At the r²SCAN+rVV10 + transition-state theory with a kT/h prefactor level, a Ge dangling bond (backed by three O) near the interface of GeO2 on Ge(001) (3.7 Å into the amorphous GeO2 from interface 2, total charge 0, reaction: Ge• + H2 → Ge-H + H) (remark: one path at one site in one model; not checked against measurements) shows an order of magnitude, log10(k/s⁻¹), of the forward rate with zero-point vibrational energy correction at 125 °C of -0.9 and an order of magnitude, log10(k/s⁻¹), of the forward rate with zero-point vibrational energy correction at 400 °C of 4.9.

At the RPBE + transition-state theory with a kT/h prefactor level, a Si dangling bond (backed by three O) near the interface of SiO2 on the polar faces of 4H-SiC (4.6 Å into the amorphous SiO2 from interface 1, the Si face, (0001), of 4H-SiC against SiO2, total charge 0, reaction: Si-F + H2O → Si-OH + HF) (remark: one path at one site in one model; a higher saddle may be missing; not checked against measurements) shows an order of magnitude, log10(k/s⁻¹), of the forward rate with zero-point vibrational energy correction at 125 °C of -5.4, an order of magnitude, log10(k/s⁻¹), of the forward rate with zero-point vibrational energy correction at 400 °C of 2.3, a base-10 logarithm of the reverse rate constant (s⁻¹) including zero-point energy at 125 °C of -3.2 and a base-10 logarithm of the reverse rate constant (s⁻¹) including zero-point energy at 400 °C of 3.6.

At the HISS + transition-state theory with a kT/h prefactor level, V_O near the a-ZrO2/a-Al2O3 interface (1.9 Å into the amorphous Al2O3 from interface 1, total charge +1, reaction: H in the O vacancy → the vacancy + H on a nearby anion) (remark: one path at one site in one model; the reactants have a lower arrangement; not checked against measurements) shows an order of magnitude, log10(k/s⁻¹), of the forward rate with zero-point vibrational energy correction at 125 °C of -16.8 and an order of magnitude, log10(k/s⁻¹), of the forward rate with zero-point vibrational energy correction at 400 °C of -4.4.

At the HISS + transition-state theory with a kT/h prefactor level, a •N=Si2 center near the Si3N4 interface with polar GaN surfaces (3.3 Å into the amorphous Si3N4 from interface 2, the N face, (000-1), of GaN against Si3N4, total charge 0, reaction: N-H → bare N + H on a nearby anion) (remark: one path at one site in one model; the reactants have a lower arrangement; not checked against measurements) shows an order of magnitude, log10(k/s⁻¹), of the forward rate with zero-point vibrational energy correction at 125 °C of -8.7 and an order of magnitude, log10(k/s⁻¹), of the forward rate with zero-point vibrational energy correction at 400 °C of 0.3.

At the HSE06 + transition-state theory with a kT/h prefactor level, a Si-centred dangling bond with O₂Si back-bonds near the interface of SiO2 grown on Si(110) (1.4 Å into the amorphous SiO2 from interface 1, total charge 0, reaction: Si• + NH3 → Si-NH2 + H) (remark: one path at one site in one model; the released atom ends up bonded, not free; an end point may not be fully relaxed; more than one step, with one saddle converged; not checked against measurements) shows an order of magnitude, log10(k/s⁻¹), of the forward rate with zero-point vibrational energy correction at 125 °C of 10.7 and an order of magnitude, log10(k/s⁻¹), of the forward rate with zero-point vibrational energy correction at 400 °C of 11.8.

According to HISS + transition-state theory with a kT/h prefactor, V_O near the a-Al2O3/a-InGaZn4O7 interface (1.9 Å into the amorphous Al2O3 from interface 1, total charge +2, reaction: H in the O vacancy + H on a nearby anion → the vacancy + H2) (remark: one path at one site in one model; the reactants have a lower arrangement; not checked against measurements) has an order of magnitude, log10(k/s⁻¹), of the forward rate with zero-point vibrational energy correction at 125 °C of 6.7 and an order of magnitude, log10(k/s⁻¹), of the forward rate with zero-point vibrational energy correction at 400 °C of 9.5.

At the r²SCAN+rVV10 + transition-state theory with a kT/h prefactor level, an O vacancy near the interface of HfO2/SiO2 on Si(001) (model 2) (0.8 Å into the amorphous SiO2 from interface 1, the upper (001) face of Si against SiO2, total charge 0, reaction: Si-Si + H2O → Si-OH + H-Si) (remark: one path at one site in one model; not checked against measurements) shows an order of magnitude, log10(k/s⁻¹), of the forward rate with zero-point vibrational energy correction at 125 °C of 0.2, an order of magnitude, log10(k/s⁻¹), of the forward rate with zero-point vibrational energy correction at 400 °C of 5.6, a base-10 logarithm of the reverse rate constant (s⁻¹) including zero-point energy at 125 °C of -22.6 and a base-10 logarithm of the reverse rate constant (s⁻¹) including zero-point energy at 400 °C of -7.8.

According to HISS + transition-state theory with a kT/h prefactor, an Al dangling bond (backed by three N) near the interface of Si3N4 on the polar faces of Al0.25Ga0.75N (0.7 Å into the Al0.25Ga0.75N from interface 1, the metal face, (0001), of Al0.25Ga0.75N against Si3N4, total charge 0, reaction: Al• + H2 → Al-H + H) (remark: one path at one site in one model; the H2 is bound to the site; the released atom ends up bonded, not free; not checked against measurements) has an order of magnitude, log10(k/s⁻¹), of the forward rate with zero-point vibrational energy correction at 125 °C of 7.2, an order of magnitude, log10(k/s⁻¹), of the forward rate with zero-point vibrational energy correction at 400 °C of 9.8, a base-10 logarithm of the reverse rate constant (s⁻¹) including zero-point energy at 125 °C of -1.9 and a base-10 logarithm of the reverse rate constant (s⁻¹) including zero-point energy at 400 °C of 4.4.

According to RPBE + transition-state theory with a kT/h prefactor, a Si dangling bond (Si₂O back-bonds) near the interface of SiO2 with Si0.75Ge0.25(001) strained to the Si lattice (0.7 Å into the Si0.75Ge0.25 from interface 2, total charge 0, reaction: Si• + H2 → Si-H + H) (remark: one path at one site in one model; the released atom ends up bonded, not free; the same calculation in HSE06 missed its lab check) has an order of magnitude, log10(k/s⁻¹), of the forward rate with zero-point vibrational energy correction at 125 °C of 10.0, an order of magnitude, log10(k/s⁻¹), of the forward rate with zero-point vibrational energy correction at 400 °C of 11.4, a base-10 logarithm of the reverse rate constant (s⁻¹) including zero-point energy at 125 °C of 9.5 and a base-10 logarithm of the reverse rate constant (s⁻¹) including zero-point energy at 400 °C of 11.1.

At the HISS + transition-state theory with a kT/h prefactor level, V_O near the a-HfO2/a-SiO2 interface (5.5 Å into the amorphous HfO2 from interface 1, total charge +2, reaction: H in the O vacancy + H on a nearby anion → the vacancy + H2) (remark: one path at one site in one model; not checked against measurements) shows an order of magnitude, log10(k/s⁻¹), of the forward rate with zero-point vibrational energy correction at 125 °C of -0.5 and an order of magnitude, log10(k/s⁻¹), of the forward rate with zero-point vibrational energy correction at 400 °C of 5.2.

According to r²SCAN + transition-state theory with a kT/h prefactor, host O atom near the interface of a-SiO2 on a-InGaZnO4 (model 2) (0.5 Å into the amorphous InGaZnO4 from interface 1, total charge +1, reaction: O-H → H on another O, sought towards the channel's middle) (remark: one path at one site in one model; may include a change elsewhere in the stack; not checked against measurements) has an order of magnitude, log10(k/s⁻¹), of the forward rate with zero-point vibrational energy correction at 125 °C of 9.8, an order of magnitude, log10(k/s⁻¹), of the forward rate with zero-point vibrational energy correction at 400 °C of 11.3, a base-10 logarithm of the reverse rate constant (s⁻¹) including zero-point energy at 125 °C of 9.9 and a base-10 logarithm of the reverse rate constant (s⁻¹) including zero-point energy at 400 °C of 11.4.

According to r²SCAN+rVV10 + transition-state theory with a kT/h prefactor, an As dangling bond (backed by one As, one Ga and one In) near the interface of Al2O3 on As-terminated In0.5Ga0.5As(001) (1.3 Å into the In0.5Ga0.5As from interface 1, the upper As-terminated (001) face of In0.5Ga0.5As against Al2O3, total charge 0, reaction: As• + H2 → As-H + H) (remark: one path at one site in one model; the released atom ends up bonded, not free; the reactants have a lower arrangement; not checked against measurements) has an order of magnitude, log10(k/s⁻¹), of the forward rate with zero-point vibrational energy correction at 125 °C of 2.6 and an order of magnitude, log10(k/s⁻¹), of the forward rate with zero-point vibrational energy correction at 400 °C of 7.0.